Relaxed structures from a DFT study of interstitial Ni in InAl3P4 (P-43m)

They can include metastable forms and reference structures, such as a clean host or a free molecule. Learned potentials proposed many of the starting structures, and made any amorphous part.

A periodic cell (Al18In6NiP24, charge +1, atomic moments summing to 0.9 μB), relaxed in r2SCAN with forces of up to 0.10 eV/Å left:
49
Lattice="-5.5794 -5.5794 5.5794 -5.5794 5.5794 5.5794 -5.5794 0 -11.1589" pbc="T T T"
P -7.056 1.416 -7.049
Al -8.364 -2.818 -5.657
In -5.522 -0.014 -5.67
Al -8.384 2.754 -5.595
P -9.727 -4.148 -4.174
P -6.996 -1.504 -4.178
P -9.7 1.399 -4.151
Al -11.213 -2.825 -2.824
Ni -8.365 -2.805 -2.834
Al -8.361 -0.046 -2.821
Al -2.783 -0.031 -2.821
Al -11.14 2.752 -2.831
Al -5.591 2.751 -2.808
P -7.014 -4.141 -1.463
P -9.73 -1.512 -1.459
P -4.1 -1.479 -1.474
P -12.598 1.42 -1.499
P -7.032 1.401 -1.485
P -9.676 4.077 -1.502
Al -8.361 -2.821 0.022
In -11.202 -0.017 0.014
In -5.566 -0.034 -0.026
Al -8.347 2.752 -0.039
P -9.717 -4.164 1.441
P -12.628 -1.5 1.44
P -7.022 -1.477 1.434
P -9.68 1.414 1.412
P -4.121 1.428 1.425
P -7.035 4.097 1.421
Al -5.572 -2.815 2.761
Al -13.941 -0.024 2.757
Al -8.355 -0.028 2.764
Al -2.797 -0.029 2.755
Al -11.092 2.757 2.764
Al -5.573 2.759 2.758
P -7.05 -4.131 4.077
P -9.704 -1.486 4.076
P -4.127 -1.476 4.09
P -7.029 1.431 4.091
P -4.112 4.093 4.095
Al -8.38 -2.817 5.547
In -5.587 -0.031 5.544
In -5.63 5.528 5.492
In -11.097 -0.051 5.596
Al -8.346 2.764 5.552
P -7.048 -1.48 6.995
P -9.68 1.448 7.018
P -7.022 4.098 7.022
Al -8.366 -0.03 8.339

A periodic cell (Al36In12NiP48), relaxed in r2SCAN with forces of up to 0.16 eV/Å left:
97
Lattice="5.5794 11.1589 5.5794 5.5794 5.5794 -11.1589 -5.5794 11.1589 -5.5794" pbc="T T T"
P 1.404 18.173 -15.31
Al 0.014 13.952 -13.95
P 1.46 15.291 -12.615
P 4.15 18.176 -12.564
P 4.123 23.785 -12.613
Al 2.796 8.374 -11.156
In 0.008 11.168 -11.163
Al -2.784 13.951 -11.159
Al 2.793 13.952 -11.168
In 0.007 16.745 -11.165
Al 2.809 19.513 -11.14
P 4.133 9.713 -9.709
P 1.463 12.623 -9.705
P 7.033 12.619 -9.698
P -1.446 15.287 -9.712
P 4.131 15.284 -9.712
P 1.453 18.2 -9.696
P 4.131 20.871 -9.706
Al 2.794 5.576 -8.365
Al 0.007 8.367 -8.374
Al 5.567 8.354 -8.384
Al -2.777 11.159 -8.373
Al 2.787 11.154 -8.378
Al 0 13.947 -8.376
Al 5.578 13.951 -8.372
Al 2.797 16.738 -8.381
Al 5.583 19.533 -8.373
Al 2.801 22.315 -8.363
P 7.073 9.671 -7.068
P 1.482 15.262 -7.054
P 4.117 7.04 -7.033
P 1.458 9.7 -7.038
P -1.454 12.62 -7.04
P 4.124 12.61 -7.05
P 7.039 15.28 -7.037
P 4.124 18.199 -7.047
P 1.461 20.861 -7.034
P 7.039 20.86 -7.035
P 4.127 23.785 -7.041
In 0.004 5.585 -5.588
Al -2.778 8.369 -5.575
Al 2.785 8.365 -5.579
In 0.003 11.164 -5.587
In 5.595 11.151 -5.598
Al -2.781 13.947 -5.577
Al 2.8 13.937 -5.575
Al 8.373 13.952 -5.575
In 5.585 16.744 -5.585
In 0.056 16.757 -5.632
Al 2.802 19.532 -5.581
P -1.423 15.343 -4.153
P 1.46 7.032 -4.119
P -1.449 9.715 -4.128
P 4.135 9.699 -4.14
P 1.458 12.612 -4.127
P 7.049 12.605 -4.127
P 4.135 15.282 -4.132
P 9.708 15.283 -4.122
P 1.473 18.194 -4.124
P 7.047 18.193 -4.124
P 4.137 20.866 -4.13
Ni -2.549 13.723 -3.034
Al 0.011 2.792 -2.791
Al 2.793 5.569 -2.792
Al -0.001 8.369 -2.799
Al 5.579 8.372 -2.788
Al -2.784 11.168 -2.794
Al 2.801 11.159 -2.806
Al 0.001 13.946 -2.797
Al 5.585 13.94 -2.799
Al 2.794 16.725 -2.791
Al -2.768 16.754 -2.806
Al 0.006 19.52 -2.797
P 1.459 4.125 -1.45
P -1.457 7.038 -1.467
P 4.12 7.036 -1.463
P 1.484 9.683 -1.478
P 4.122 12.618 -1.465
P 1.451 15.284 -1.455
P 7.036 15.276 -1.461
P 4.121 18.198 -1.468
P 1.475 20.846 -1.474
In 0.005 5.586 -0.009
Al 2.797 8.36 0.005
In 0.059 11.117 0.01
In 5.585 11.167 -0.005
Al 2.792 13.952 -0.006
In 0.007 16.746 -0.003
P 4.134 9.701 1.449
P 4.135 15.281 1.448
P 1.468 12.619 1.461
P 7.045 12.615 1.456
P 1.468 18.194 1.457
Al 2.796 11.151 2.785
Al 2.797 16.73 2.785
P 4.117 12.623 4.111
In 5.562 11.118 5.528

A periodic cell (Al36In12NiP48, charge +1, atomic moments summing to 0.8 μB), relaxed in r2SCAN:
97
Lattice="5.5794 11.1589 5.5794 5.5794 5.5794 -11.1589 -5.5794 11.1589 -5.5794" pbc="T T T"
P 1.395 18.171 -15.282
Al 0.006 13.943 -13.948
P 4.114 12.617 -12.621
P 1.45 15.281 -12.606
P 4.123 18.175 -12.555
P 4.127 23.792 -12.604
In 5.574 11.17 -11.16
Al 2.787 13.942 -11.16
In -0.004 16.744 -11.157
In 5.58 22.326 -11.154
Al 2.791 19.531 -11.101
P 4.117 9.714 -9.712
P 1.458 12.611 -9.701
P 7.028 12.626 -9.7
P -1.456 15.281 -9.707
P 4.13 15.28 -9.714
P 1.446 18.188 -9.684
P 4.135 20.872 -9.689
Al 5.531 8.373 -8.368
Al 2.783 11.152 -8.368
Al -0.003 13.942 -8.384
Al 5.578 13.949 -8.358
Al 2.803 16.735 -8.377
Al 5.578 19.523 -8.359
Al 2.788 22.311 -8.358
P 7.062 9.678 -7.053
P 1.475 15.255 -7.053
P 4.109 7.035 -7.028
P 1.452 9.7 -7.033
P -1.456 12.61 -7.045
P 4.121 12.607 -7.04
P 7.034 15.285 -7.032
P 4.116 18.192 -7.035
P 1.452 20.855 -7.027
P 7.034 20.857 -7.034
P 4.121 23.777 -7.042
In 0.08 16.78 -5.66
In 0.005 5.58 -5.585
Al 2.784 8.369 -5.575
In 0.003 11.159 -5.585
In 5.588 11.17 -5.579
Al 2.803 13.94 -5.572
Al -2.771 13.956 -5.618
Al 8.364 13.954 -5.573
In 5.58 16.742 -5.578
Al 2.796 19.53 -5.576
Al 8.363 19.526 -5.575
In 5.58 22.321 -5.587
Al 2.792 25.104 -5.582
P 1.461 7.031 -4.121
P -1.441 9.689 -4.137
P 4.134 9.704 -4.137
P 1.466 12.602 -4.123
P 7.045 12.611 -4.117
P -1.437 15.335 -4.133
P 4.132 15.275 -4.126
P 9.714 15.286 -4.123
P 1.467 18.18 -4.113
P 7.039 18.191 -4.12
P 4.134 20.862 -4.126
Ni -2.587 13.716 -3.007
Al 2.785 5.565 -2.795
Al 0.002 8.354 -2.79
Al 5.577 8.376 -2.787
Al -2.778 11.102 -2.8
Al 2.805 11.15 -2.789
Al 5.587 13.947 -2.788
Al 0.045 13.952 -2.804
Al 2.8 16.717 -2.785
Al 8.369 16.735 -2.791
Al -0.001 19.521 -2.8
Al 5.581 19.522 -2.791
Al 2.791 22.31 -2.802
P 4.113 7.028 -1.463
P 1.476 9.68 -1.466
P 4.124 12.616 -1.464
P 7.042 15.281 -1.457
P 4.122 18.189 -1.463
P 1.47 20.843 -1.471
P 1.446 4.121 -1.448
P 1.453 15.277 -1.442
Al 2.802 8.361 0.011
In 0.08 11.113 0.035
In 5.582 11.165 -0.002
Al 2.803 13.944 0.001
Al 2.792 19.512 0
P 4.131 15.283 1.45
P 4.13 9.706 1.454
P 1.469 12.624 1.466
P 7.042 12.614 1.456
P 1.462 18.192 1.462
Al 2.794 5.627 2.794
Al 2.791 11.15 2.791
Al 5.584 13.946 2.779
Al 2.791 16.725 2.789
P 4.113 12.629 4.109
In 5.543 11.113 5.501

A periodic cell (Al18In6NiP24, charge +2, atomic moments summing to 1.5 μB), relaxed in r2SCAN:
49
Lattice="-5.5794 -5.5794 5.5794 -5.5794 5.5794 5.5794 -5.5794 0 -11.1589" pbc="T T T"
P -7.056 1.404 -7.046
Al -8.375 -2.818 -5.691
In -5.514 -0.004 -5.666
Al -8.383 2.75 -5.606
P -7.021 -1.503 -4.156
P -9.719 1.416 -4.168
P -9.681 -4.143 -4.138
Al -11.246 -2.838 -2.84
Ni -8.411 -2.737 -2.761
Al -8.354 0.031 -2.833
Al -2.768 -0.028 -2.811
Al -5.577 2.749 -2.81
Al -11.153 2.75 -2.832
P -7.032 -4.147 -1.507
P -9.743 -1.471 -1.455
P -4.092 -1.471 -1.471
P -12.61 1.417 -1.51
P -7.015 1.418 -1.472
P -9.697 4.055 -1.481
Al -8.346 -2.834 0.04
In -11.226 0.02 0.03
In -5.559 -0.033 -0.023
Al -8.344 2.749 -0.029
P -9.708 -4.172 1.444
P -12.609 -1.519 1.421
P -7.018 -1.475 1.43
P -9.672 1.41 1.415
P -4.121 1.43 1.424
P -7.037 4.101 1.423
Al -5.574 -2.819 2.753
Al -13.945 -0.11 2.757
Al -8.348 -0.03 2.764
Al -2.802 -0.028 2.75
Al -11.054 2.76 2.768
Al -5.574 2.756 2.757
P -7.025 -4.134 4.097
P -9.691 -1.492 4.069
P -4.134 -1.475 4.078
P -7.028 1.431 4.091
P -4.103 4.093 4.09
Al -8.377 -2.823 5.55
In -5.589 -0.034 5.532
Al -8.345 2.762 5.545
In -5.632 5.489 5.486
In -11.082 -0.092 5.596
P -7.05 -1.473 6.988
P -9.696 1.446 6.997
P -7.027 4.101 7.024
Al -8.376 -0.03 8.325

A periodic cell (Al36In12NiP48, charge +2, atomic moments summing to 1.5 μB), relaxed in r2SCAN with forces of up to 0.26 eV/Å left:
97
Lattice="5.5794 11.1589 5.5794 5.5794 5.5794 -11.1589 -5.5794 11.1589 -5.5794" pbc="T T T"
Ni 2.777 19.559 -13.906
P 4.116 12.613 -12.621
P 1.447 15.27 -12.6
P 4.133 23.783 -12.603
Al 2.791 13.935 -11.158
In -0.009 16.735 -11.16
In 5.625 16.707 -11.111
Al 2.78 19.536 -11.077
P 4.111 9.717 -9.717
P 1.454 12.614 -9.703
P 7.028 12.619 -9.706
P -1.458 15.28 -9.709
P 4.114 15.281 -9.701
P 1.445 18.172 -9.687
P 7.046 18.2 -9.69
P 4.14 20.867 -9.689
P 7.04 23.77 -9.694
Al 5.496 8.372 -8.367
Al 2.769 11.153 -8.37
Al -0.004 13.947 -8.384
Al 5.584 13.961 -8.366
Al 2.793 16.733 -8.354
Al 8.37 16.728 -8.366
Al 0.01 19.53 -8.361
Al 5.582 19.521 -8.354
Al 2.791 22.308 -8.355
Al 8.368 22.303 -8.368
Al 5.582 25.094 -8.368
P -1.449 12.603 -7.056
P 4.107 12.629 -7.059
P 4.104 7.024 -7.029
P 1.449 9.7 -7.035
P 7.018 9.702 -7.01
P 1.445 15.265 -7.025
P 7.034 15.286 -7.028
P 4.117 18.191 -7.033
P 9.687 18.22 -7.048
P 1.452 20.858 -7.027
P 7.026 20.865 -7.03
P 4.115 23.777 -7.039
Al -2.787 13.95 -5.664
Al 2.774 8.367 -5.582
In -0.001 11.157 -5.586
Al 2.794 13.954 -5.568
Al 8.371 13.961 -5.579
In 5.578 16.745 -5.575
In 11.092 16.712 -5.639
In 0.048 16.817 -5.634
Al 2.791 19.527 -5.58
Al 8.348 19.53 -5.576
In 5.57 22.323 -5.581
In 5.511 11.241 -5.526
P 1.455 7.034 -4.125
P -1.44 9.69 -4.132
P 4.13 9.682 -4.127
P -4.113 12.622 -4.116
P 1.472 12.593 -4.131
P 7.057 12.618 -4.117
P -1.446 15.266 -4.127
P 4.13 15.281 -4.125
P 9.71 15.29 -4.108
P 1.459 18.197 -4.096
P 7.032 18.195 -4.119
P 4.122 20.856 -4.128
Al 2.787 5.573 -2.807
Al 0.001 8.355 -2.786
Al -2.797 11.086 -2.797
Al 2.802 11.152 -2.782
Al 5.576 13.949 -2.785
Al 0.083 13.955 -2.797
Al 2.803 16.73 -2.783
Al 8.349 16.733 -2.789
Al -0.002 19.543 -2.782
Al 5.574 19.527 -2.792
Al 2.789 22.312 -2.807
P 1.442 4.137 -1.468
P 4.098 7.045 -1.464
P 1.457 9.698 -1.461
P 4.123 12.612 -1.459
P 7.029 15.278 -1.455
P 4.12 18.2 -1.46
P -1.444 12.607 -1.446
P 1.47 15.288 -1.437
P 1.47 20.871 -1.443
In -0.007 5.588 -0.007
Al 2.791 8.38 0.01
In 5.582 11.166 0
Al 2.803 13.941 0.006
Al 8.365 13.947 -0.003
In 0.007 16.742 0.009
In 5.576 16.743 -0.005
Al 2.788 19.515 0.007
P 4.127 15.284 1.45
P 4.13 9.707 1.457
P 7.038 12.616 1.455
Al 2.793 5.643 2.792
Al 5.58 13.95 2.772

A periodic cell (Al18In6NiP24, charge +2, atomic moments summing to 1.6 μB), relaxed in r2SCAN with forces of up to 0.18 eV/Å left:
49
Lattice="-5.5794 -5.5794 5.5794 -5.5794 5.5794 5.5794 -5.5794 0 -11.1589" pbc="T T T"
P -7.023 1.433 -7.044
Al -8.368 -2.716 -5.591
In -5.577 -0.006 -5.573
Al -8.366 2.711 -5.583
P -9.697 -4.161 -4.15
P -7.022 -1.457 -4.118
P -9.707 1.427 -4.123
P -12.646 4.084 -4.076
Al -11.19 -2.782 -2.782
Al -5.572 -2.785 -2.781
Al -8.343 0.004 -2.798
Al -2.808 0.004 -2.796
Al -11.116 2.779 -2.802
P -7.024 -4.118 -1.453
P -9.671 -1.483 -1.494
P -4.125 -1.443 -1.454
P -7.029 1.484 -1.477
P -15.237 -1.419 -1.419
P -12.647 1.416 -1.432
P -9.712 4.103 -1.435
Al -8.348 -2.789 0.001
Ni -13.947 0.036 0.017
In -11.003 -0.017 0.01
In -5.578 0.018 -0.008
In -0.153 -0.047 -0.028
Al -8.338 2.799 0.007
P -9.699 -4.121 1.43
P -12.657 -1.42 1.422
P -7.032 -1.438 1.445
P -9.672 1.48 1.472
P -4.121 1.469 1.462
P -7.025 4.146 1.466
Al -11.106 -2.804 2.79
Al -5.592 -2.788 2.773
Al -8.341 0.012 2.791
Al -2.811 0.003 2.799
Al -5.609 2.772 2.768
Al -13.945 -0.012 2.87
P -7.065 -4.106 4.109
P -4.145 -1.457 4.11
P -9.699 -1.432 4.105
P -7.026 1.473 4.143
Al -8.392 -2.78 5.57
In -11.158 -0.007 5.568
In -5.583 -0.004 5.566
Al -8.39 2.789 5.575
P -7.03 -1.465 7.012
P -9.724 1.46 7.02
Al -8.379 -0.001 8.28

A periodic cell (Al18In6NiP24, charge +2, atomic moments summing to 1.5 μB), relaxed in r2SCAN with forces of up to 0.28 eV/Å left:
49
Lattice="-5.5794 -5.5794 5.5794 -5.5794 5.5794 5.5794 -5.5794 0 -11.1589" pbc="T T T"
P -7.028 1.447 -7.041
Al -8.402 -2.789 -5.574
In -11.141 -0.002 -5.573
In -5.61 -0.013 -5.574
Al -8.39 2.756 -5.632
P -9.726 -4.137 -4.132
P -7.062 -1.467 -4.128
P -9.697 1.474 -4.116
Al -11.181 -2.804 -2.814
Al -5.624 -2.742 -2.754
Al -8.38 -0.008 -2.811
Al -2.821 -0.019 -2.77
Al -5.583 2.678 -2.762
Al -11.184 2.795 -2.812
P -9.694 -1.491 -1.483
P -12.662 1.476 -1.479
P -7.05 -4.151 -1.439
P -4.139 -1.466 -1.431
P -7.06 1.405 -1.433
P -9.744 4.094 -1.434
In -11.179 -0.006 -0.179
Al -8.391 -2.787 0.029
In -5.578 -0.016 0.027
In -0.034 -0.015 0.009
Al -8.369 2.776 -0.032
P -9.714 -4.149 1.454
P -7.045 -1.466 1.468
P -1.49 -1.457 1.459
P -12.626 -1.442 1.515
P -9.746 1.431 1.523
P -4.145 1.466 1.457
P -7.09 4.071 1.494
Ni -11.031 -0.185 2.546
Al -5.593 -2.791 2.814
Al -14.035 0.009 2.828
Al -8.289 -0.009 2.825
Al -2.806 0.002 2.791
Al -5.584 2.777 2.815
P -7.055 -4.138 4.116
P -4.133 -1.454 4.123
P -9.762 -1.435 4.116
P -7.031 1.459 4.161
Al -8.336 -2.829 5.606
Al -8.393 2.776 5.596
In -11.206 -0.022 5.687
P -7.047 -1.438 7.027
P -9.731 1.457 7.052
Al -8.398 -0.007 8.358
P -9.713 -1.442 9.713

A periodic cell (Al36In12NiP48), relaxed in r2SCAN with forces of up to 0.15 eV/Å left:
97
Lattice="5.5794 11.1589 5.5794 5.5794 5.5794 -11.1589 -5.5794 11.1589 -5.5794" pbc="T T T"
Al 0.025 13.964 -13.956
Al 2.791 16.734 -13.945
Al 2.793 22.32 -13.943
P 4.115 12.625 -12.621
P 1.46 15.287 -12.599
P 4.117 23.785 -12.613
Al 2.777 8.383 -11.152
In 5.577 11.172 -11.158
Al 2.797 13.957 -11.15
In -0.003 16.751 -11.159
In 5.578 16.753 -11.157
Al 2.792 19.534 -11.155
P 4.128 9.708 -9.705
P 1.45 12.627 -9.707
P -1.445 15.288 -9.699
P 4.13 15.291 -9.7
P 1.458 18.202 -9.698
P 4.137 20.864 -9.707
Al 0.002 8.385 -8.381
Al 5.577 8.364 -8.373
Al 2.773 11.153 -8.382
Al 0.003 13.957 -8.362
Al 5.587 13.956 -8.371
Al 2.789 16.74 -8.367
Al 5.581 19.523 -8.375
Al 2.777 22.297 -8.381
P 4.091 12.638 -7.067
P 9.671 18.224 -7.058
P 4.09 23.81 -7.067
P 4.116 7.038 -7.041
P 1.451 9.706 -7.028
P 7.032 9.7 -7.038
P -1.465 12.625 -7.042
P 1.456 15.289 -7.03
P 7.032 15.289 -7.034
P 4.12 18.201 -7.04
P 1.454 20.862 -7.023
P 7.026 20.867 -7.04
Al 2.78 2.804 -5.555
In -0.05 5.632 -5.577
Al -2.797 8.372 -5.572
Al 2.788 8.365 -5.579
In -0.003 11.172 -5.58
In 5.524 11.151 -5.636
Al -2.788 13.957 -5.576
Al 2.787 13.958 -5.573
Al 8.36 13.956 -5.579
In 5.582 16.742 -5.578
In 0.002 16.753 -5.581
Al 2.786 19.523 -5.578
In 5.568 22.333 -5.591
P 1.456 7.035 -4.118
P -1.453 9.707 -4.127
P 4.122 9.704 -4.127
P 7.011 12.547 -4.148
P -4.117 12.615 -4.122
P 1.459 12.619 -4.119
P -1.45 15.292 -4.126
P 4.127 15.288 -4.127
P 9.762 15.305 -4.136
P 1.458 18.199 -4.115
P 7.031 18.204 -4.124
P 4.116 20.871 -4.133
Ni 8.055 14.224 -3.102
Al 0.004 2.794 -2.794
Al -2.783 5.571 -2.788
Al 2.791 5.576 -2.788
Al 0.002 8.376 -2.786
Al 5.582 8.376 -2.787
Al 2.794 11.162 -2.787
Al 0.003 13.955 -2.79
Al 5.58 13.954 -2.8
Al 2.785 16.73 -2.796
Al 8.361 16.743 -2.797
Al -0.004 19.529 -2.788
Al 2.786 22.31 -2.783
P 1.451 4.128 -1.452
P 4.116 7.045 -1.463
P 1.454 9.712 -1.451
P -1.463 12.625 -1.463
P 4.126 12.624 -1.462
P 1.453 15.288 -1.451
P 4.098 18.226 -1.486
P 7.024 15.308 -1.4
P 1.449 20.861 -1.448
In 0.002 0.053 -0.046
Al 2.789 8.375 0.003
In 5.579 11.172 -0.003
Al 2.792 13.95 -0.005
In -0.002 16.752 -0.002
P 4.129 15.282 1.449
P 1.462 7.038 1.461
P 4.13 9.708 1.45
P 1.466 12.618 1.457
P 7.041 12.61 1.467
P 1.467 18.186 1.466
Al 2.786 11.15 2.784

A periodic cell (Al36In12NiP48), relaxed in r2SCAN:
97
Lattice="5.5794 11.1589 5.5794 5.5794 5.5794 -11.1589 -5.5794 11.1589 -5.5794" pbc="T T T"
Al 0.006 13.95 -13.945
Al 2.79 16.743 -13.945
P 1.452 15.291 -12.612
P 4.145 18.17 -12.59
Al 2.79 8.374 -11.153
In 0.001 11.168 -11.161
Al -2.788 13.948 -11.158
Al 2.785 13.951 -11.163
In -0.002 16.743 -11.159
Al 2.791 19.52 -11.165
P 4.136 9.706 -9.708
P 1.46 12.617 -9.699
P -1.453 15.282 -9.706
P 4.123 15.276 -9.701
P 1.455 18.195 -9.705
P 4.126 20.863 -9.717
Al 2.79 5.577 -8.366
Al 0.001 8.368 -8.369
Al 5.582 8.366 -8.368
Al 2.79 11.149 -8.374
Al -2.786 11.157 -8.368
Al -0.003 13.946 -8.37
Al 5.582 13.945 -8.368
Al 2.789 16.738 -8.375
Al 0.003 19.529 -8.373
Al 5.576 19.534 -8.372
Al 2.795 22.307 -8.37
P 4.121 7.036 -7.037
P 1.455 9.701 -7.035
P 7.025 9.716 -7.027
P -1.458 12.617 -7.036
P 4.112 12.619 -7.045
P 1.459 15.278 -7.04
P 7.033 15.282 -7.031
P 4.118 18.2 -7.043
P 1.453 20.862 -7.032
P 7.032 20.862 -7.032
P 4.118 23.778 -7.043
In -0.001 5.588 -5.581
Al -2.784 8.372 -5.573
Al 2.789 8.366 -5.581
In 0.001 11.163 -5.584
In 5.561 11.184 -5.561
Al -2.787 13.949 -5.574
Al 2.786 13.947 -5.574
Al 8.371 13.947 -5.58
In 5.579 16.747 -5.581
In 0.03 16.769 -5.607
Al 2.794 19.532 -5.579
P 1.459 7.036 -4.119
P -1.453 9.716 -4.127
P 4.122 9.701 -4.127
P -4.14 12.603 -4.139
P 1.451 12.615 -4.123
P 7.047 12.617 -4.114
P -1.438 15.308 -4.146
P 4.129 15.282 -4.129
P 9.702 15.279 -4.12
P 1.468 18.199 -4.114
P 7.04 18.195 -4.12
P 4.13 20.865 -4.127
Al 0.006 2.794 -2.79
Al 2.787 5.569 -2.79
Al -0.004 8.372 -2.796
Al 2.787 11.159 -2.793
Ni -2.752 13.925 -2.789
Al -0.01 13.946 -2.79
Al 5.581 13.95 -2.789
Al -2.787 16.736 -2.793
Al 2.79 16.726 -2.787
Al 0 19.525 -2.79
P -1.465 7.043 -1.466
P 4.115 7.041 -1.468
P 1.463 9.693 -1.461
P 4.117 12.62 -1.462
P 1.443 15.284 -1.453
P 7.034 15.283 -1.452
P -1.459 18.194 -1.459
P 4.115 18.198 -1.462
P 1.462 20.855 -1.459
P 1.453 4.126 -1.446
In -0.004 5.59 -0.006
Al 2.792 8.364 0.004
In 0.038 11.13 0.032
In 5.58 11.168 -0.001
Al 2.788 13.953 -0.004
In 0.004 16.749 0.003
P 1.456 7.034 1.458
P 4.129 9.703 1.452
P 1.468 12.624 1.469
P 7.041 12.616 1.46
P 4.128 15.283 1.45
P 1.465 18.198 1.463
Al 2.792 11.151 2.791
Al 2.791 16.73 2.789
P 4.114 12.627 4.113
In 5.555 11.139 5.551

A periodic cell (Al18In6NiP24), relaxed in r2SCAN with forces of up to 0.11 eV/Å left:
49
Lattice="-5.5794 -5.5794 5.5794 -5.5794 5.5794 5.5794 -5.5794 0 -11.1589" pbc="T T T"
P -7.047 1.474 -7.096
In -5.64 -0.06 -5.69
Al -8.371 -2.792 -5.623
Al -8.357 2.799 -5.614
P -9.703 -4.125 -4.17
P -7.043 -1.47 -4.154
P -9.69 1.453 -4.17
Al -2.791 0.006 -2.858
Al -11.136 -2.782 -2.824
Al -8.362 0.003 -2.825
Al -11.147 2.785 -2.843
P -7.045 -4.104 -1.498
P -9.686 -1.453 -1.483
P -4.096 -1.464 -1.513
P -12.609 1.467 -1.503
P -7.03 1.475 -1.509
P -9.683 4.111 -1.515
In -5.53 0.036 -0.102
Al -8.37 -2.785 -0.008
In -11.157 0.005 -0.049
Al -8.36 2.791 -0.036
P -9.755 -4.197 1.362
P -12.597 -1.451 1.417
P -6.975 -1.41 1.393
P -9.698 1.456 1.41
P -4.115 1.468 1.411
P -7.024 4.122 1.415
Ni -8.407 -2.803 2.544
Al -11.128 -2.803 2.722
Al -5.571 -2.777 2.739
Al -13.938 0.008 2.745
Al -8.344 0.009 2.731
Al -2.794 0.004 2.738
Al -11.148 2.786 2.751
Al -5.571 2.791 2.752
P -7.039 -4.111 4.073
P -4.116 -1.455 4.079
P -9.676 -1.446 4.09
P -7.029 1.463 4.081
In -11.18 0.015 5.53
In -5.57 0.008 5.528
Al -8.361 2.787 5.539
Al -8.349 -2.763 5.558
P -7.01 -1.441 7.005
P -9.703 1.454 6.986
P -7.034 4.125 6.995
Al -8.361 0.011 8.322
P -9.685 -1.455 9.652
In -11.151 -0.016 11.11

A periodic cell (Al36In12NiP48), relaxed in r2SCAN:
97
Lattice="5.5794 11.1589 5.5794 5.5794 5.5794 -11.1589 -5.5794 11.1589 -5.5794" pbc="T T T"
Al 0.006 13.948 -13.952
P 1.458 15.284 -12.613
Al 2.798 8.377 -11.155
In 0.004 11.17 -11.161
Al -2.782 13.955 -11.158
Al 2.795 13.953 -11.156
In 0.002 16.747 -11.161
Al 2.79 19.524 -11.159
In 5.562 22.335 -11.165
P 4.134 9.712 -9.703
P 1.464 12.618 -9.699
P -1.444 15.284 -9.703
P 4.132 15.286 -9.705
P 1.462 18.192 -9.696
P 7.039 18.191 -9.695
P 4.13 20.861 -9.711
Al 5.583 8.367 -8.37
Al 2.795 11.162 -8.365
Al 5.579 13.946 -8.369
Al 0.012 13.953 -8.364
Al 2.789 16.726 -8.366
Al 5.585 19.532 -8.372
Al 2.794 22.316 -8.375
P -1.479 12.627 -7.061
P 4.108 18.212 -7.051
P 4.117 7.04 -7.041
P 1.462 9.69 -7.048
P 7.036 9.699 -7.034
P 4.124 12.621 -7.033
P 1.46 15.28 -7.019
P 7.047 15.274 -7.044
P 1.462 20.856 -7.045
P 7.038 20.864 -7.033
P 4.121 23.78 -7.043
In 0.007 5.594 -5.579
Al 2.798 8.376 -5.573
In -0.051 11.119 -5.644
In 5.582 11.164 -5.586
Al 2.791 13.942 -5.558
Al 8.369 13.946 -5.573
Al -2.78 13.953 -5.569
In 0.001 16.746 -5.587
In 5.61 16.773 -5.632
Al 2.787 19.529 -5.573
P 1.403 12.554 -4.164
P 1.467 7.042 -4.119
P -1.458 9.696 -4.123
P 4.131 9.717 -4.124
P -4.113 12.615 -4.119
P 7.035 12.612 -4.121
P -1.432 15.285 -4.124
P 4.167 15.328 -4.141
P 9.711 15.284 -4.129
P 1.459 18.19 -4.121
P 7.047 18.192 -4.125
P 4.131 20.863 -4.129
Ni 2.745 13.938 -2.992
Al 0.007 2.799 -2.785
Al -2.779 5.574 -2.787
Al 2.794 5.575 -2.791
Al 0.01 8.375 -2.786
Al 5.578 8.37 -2.796
Al -2.781 11.158 -2.785
Al 2.775 11.164 -2.803
Al 0.016 13.929 -2.801
Al 5.586 13.964 -2.801
Al -2.785 16.724 -2.793
Al 2.805 16.742 -2.794
Al 8.371 16.728 -2.788
Al 0.007 19.532 -2.796
Al 5.583 19.52 -2.799
Al 2.781 22.312 -2.805
P -1.457 7.045 -1.461
P 4.118 7.043 -1.465
P -1.453 12.621 -1.456
P 4.115 12.637 -1.466
P -1.466 18.207 -1.475
P 4.124 18.203 -1.456
P 1.457 20.864 -1.454
P 1.465 4.126 -1.447
P 1.458 9.711 -1.449
P 1.471 15.283 -1.449
P 7.033 15.285 -1.445
In 0.004 0.01 -0.002
In 0.006 5.59 -0.001
Al 2.787 8.368 -0.002
In 0.002 11.166 -0.002
In 5.592 11.152 -0.006
Al 2.79 13.952 0.019
Al 2.786 19.524 0.002
P 4.128 9.703 1.447
P 1.466 7.034 1.464
P 7.034 12.626 1.451
P 4.137 15.287 1.451
P 1.463 18.184 1.458
Al 2.799 11.156 2.787
P 4.122 12.625 4.117

A periodic cell (Al18In6NiP24, charge +1, atomic moments summing to 0.8 μB), relaxed in r2SCAN:
49
Lattice="-5.5794 -5.5794 5.5794 -5.5794 5.5794 5.5794 -5.5794 0 -11.1589" pbc="T T T"
P -7.037 -1.445 -9.694
Al -8.366 0.001 -8.356
P -7.044 1.453 -7.001
P -9.707 4.13 -7.018
In -11.16 -5.569 -5.563
Al -8.398 -2.776 -5.565
In -11.157 -0.007 -5.564
In -5.573 -0.007 -5.574
Al -8.394 2.783 -5.564
P -9.717 -4.101 -4.094
P -7.034 -1.459 -4.131
P -12.616 -1.439 -4.098
P -9.715 1.453 -4.108
Al -11.2 -2.793 -2.761
Al -5.604 -2.792 -2.79
Al -8.344 0.02 -2.812
Al -2.775 -0.008 -2.789
Al -11.162 2.799 -2.789
P -7.021 -4.139 -1.453
P -4.103 -1.487 -1.48
P -12.648 1.484 -1.463
P -7.014 1.45 -1.451
P -9.708 4.123 -1.454
P -9.657 -1.436 -1.442
Al -8.37 -2.846 0.009
In -11.317 -0.034 -0.027
In -5.5 0.005 -0.019
Al -8.34 2.82 -0.018
Ni -8.696 -0.254 0.345
P -7.016 -1.426 1.446
P -9.663 1.456 1.441
P -9.701 -4.136 1.467
P -12.647 -1.474 1.493
P -4.107 1.462 1.473
P -7.02 4.124 1.461
Al -11.137 -2.785 2.792
Al -5.569 -2.814 2.807
Al -13.97 0.012 2.807
Al -5.574 2.791 2.8
Al -8.362 -0.021 2.879
P -7.039 -4.123 4.132
P -4.136 -1.448 4.125
P -7.021 1.46 4.146
P -9.7 -1.474 4.153
Al -8.352 -2.791 5.605
In -11.15 -0.007 5.59
Al -8.36 2.79 5.591
P -9.708 1.46 7.032
Al -8.393 0.004 8.375
